Y3GeTe2 [Immm], (100) surface, 6.3 Å film; r2SCAN+SOC; density of states within about 0.2 eV of the Fermi energy 0.663 states/eV per atom
yttrium iron arsenide YFe4As2 [P42/mnm], Si(As), 1-in-8 replacement; r2SCAN (remark: doubtful); total spin moment m_s of the cell 42.65 μB
B2 BeCu, (110) slab, film thickness 9.4 Å; TM; density of states within about 0.2 eV of the Fermi energy 0.266 states/eV per atom
NbAu2 [P6/mmm], (11-20) surface, 4.6 Å film; PBEsol; density of states within about 0.2 eV of the Fermi energy 1.251 states/eV per atom
CuZn2P2O8 [P-1]; r2SCAN+D3(BJ); net magnetization 0.08 μB/atom
vanadium platinum telluride VPt3Te8 [P-3m1], Ta(Pt) (site 2 of 2), 1-in-9 replacement; r2SCAN+D3(BJ); density of states within about 0.4 eV of the Fermi energy 0.485 states/eV per atom; near-E_F spin polarization 46.27 %; total spin moment m_s of the cell 6.63 μB; maximum atom-resolved spin moment 2.134 μB
hafnium tantalum silicide HfTa3Si2 [Fmm2]; PBEsol; density of states within about 0.4 eV of the Fermi energy 0.563 states/eV per atom
niobium copper gallium carbide Nb4CuGaC2 [P-6m2], (11-20) slab, film thickness 7.8 Å; HSE12s; WF 3.60 eV
Nb5W4 [I4/mmm]; PBEsol; density of states within about 0.2 eV of the Fermi energy 0.745 states/eV per atom; modulus of rigidity (Hill average) 77.76 GPa; E_VRH 210.2 GPa; elastic stiffness coefficient c11 372.3 GPa; elastic stiffness coefficient c12 168.2 GPa; elastic stiffness coefficient c13 164.9 GPa
Cu-Al compound Cu2Al3 [P-3m1], (11-20) slab, film thickness 8.2 Å; HSE06 (remark: doubtful: it includes the strain energy of another functional's geometry); surface energy 0.98 J/m2
Ni-Cu compound NiCu8 [I4/mmm], (001) slab, film thickness 3.6 Å; HSE06; computed band-gap energy 0.00 eV
Ti2CrCN2 [Immm], (001) slab, film thickness 13.3 Å; HSE06; density of states within about 0.2 eV of the Fermi energy 0.171 states/eV per atom; near-E_F spin polarization -24.30 %; maximum atom-resolved spin moment 2.467 μB
iron arsenide Fe5As [Cmmm], (010) slab, film thickness 5.9 Å; HSE12s; density of states within about 0.2 eV of the Fermi energy 0.268 states/eV per atom; near-E_F spin polarization -0.36 %; maximum atom-resolved spin moment 3.342 μB
Pt4SSe4Te3 [Pm], neutral V(Pt) (site 4 of 4), 24-atom supercell, elemental reference states; r2SCAN+rVV10; defect formation enthalpy ΔH_f 2.74 eV
Sr-Ni-In compound SrNi2In2, slab model of the (001) surface, thickness ≈ 10 Å, indices referred to the ordered cell, Sn substituted for the outermost In; PBEsol (remark: doubtful); density of states within about 0.2 eV of the Fermi energy 0.696 states/eV per atom
barium strontium gallium oxide BaSrGa4O8 [Imm2], Sn(Ga), 1-in-8 replacement; HSE06; computed maximum bandgap in the neighbourhood of the Fermi energy 2.689 eV; computed gap between the highest occupied and lowest unoccupied levels 0.997 eV; total spin moment m_s of the cell 1 μB; maximum atom-resolved spin moment 0.152 μB